Computed values

PET-OMAD-S (machine-learned potential) gives BiIrZr (space group F-43m, No. 216) a speed of sound (longitudinal, polycrystalline) of 3.886 km s⁻¹, a transverse acoustic velocity vT in polycrystalline form of 1.843 km s⁻¹ and a θD from elastic constants of 220.5 K.
PBEsol gives AlAsGa3Sb3 (space group Pmm2, No. 25) a speed of sound (longitudinal, polycrystalline) of 4.398 km s⁻¹, a transverse acoustic velocity vT in polycrystalline form of 2.525 km s⁻¹ and a θD from elastic constants of 278.2 K.
PBEsol predicts that Mo3Nb2Ta (space group Cmm2, No. 35) has a speed of sound (longitudinal, polycrystalline) of 5.505 km s⁻¹, a transverse acoustic velocity vT in polycrystalline form of 2.672 km s⁻¹ and a θD from elastic constants of 352.2 K.
r2SCAN predicts that P4Pb3 (space group P-43m, No. 215) has a speed of sound (longitudinal, polycrystalline) of 3.125 km s⁻¹, a transverse acoustic velocity vT in polycrystalline form of 1.793 km s⁻¹ and a θD from elastic constants of 196.1 K.
SevenNet-0 (machine-learned potential) gives Fe3V (space group Pm-3m, No. 221) a speed of sound (longitudinal, polycrystalline) of 5.377 km s⁻¹, a transverse acoustic velocity vT in polycrystalline form of 2.577 km s⁻¹ and a θD from elastic constants of 386.2 K.
PBEsol gives CoFePt4Ta2 (space group Cmmm, No. 65) a speed of sound (longitudinal, polycrystalline) of 4.991 km s⁻¹, a transverse acoustic velocity vT in polycrystalline form of 2.721 km s⁻¹ and a θD from elastic constants of 371.7 K.
r2SCAN gives AsCo4Eu2P3 (space group Amm2, No. 38) (remark: doubtful: it relaxed to a cell whose proportions differ from the given one's by over 8%) a speed of sound (longitudinal, polycrystalline) of 3.928 km s⁻¹, a transverse acoustic velocity vT in polycrystalline form of 2.220 km s⁻¹ and a θD from elastic constants of 293.2 K.
PBEsol predicts that Mg5SSe3Te2Zn (space group P1, No. 1) has a speed of sound (longitudinal, polycrystalline) of 4.209 km s⁻¹, a transverse acoustic velocity vT in polycrystalline form of 2.010 km s⁻¹ and a θD from elastic constants of 224.7 K.
PBEsol predicts that ordered Ta0.5Nb1.5Ru (space group Amm2, No. 38) has a speed of sound (longitudinal, polycrystalline) of 5.359 km s⁻¹, a transverse acoustic velocity vT in polycrystalline form of 2.409 km s⁻¹ and a θD from elastic constants of 319.7 K.
PBEsol predicts that MgYInSiO6 (space group R3) has a speed of sound (longitudinal, polycrystalline) of 7.074 km s⁻¹, a transverse acoustic velocity vT in polycrystalline form of 3.943 km s⁻¹ and a θD from elastic constants of 601.9 K.
GAM predicts that SrYScTe4 (space group P2/m) has a speed of sound (longitudinal, polycrystalline) of 3.360 km s⁻¹, a transverse acoustic velocity vT in polycrystalline form of 1.950 km s⁻¹ and a θD from elastic constants of 191.7 K.
PBEsol predicts that Ba4SbAs (space group Cmcm) has a speed of sound (longitudinal, polycrystalline) of 2.945 km s⁻¹, a transverse acoustic velocity vT in polycrystalline form of 1.678 km s⁻¹ and a θD from elastic constants of 164.5 K.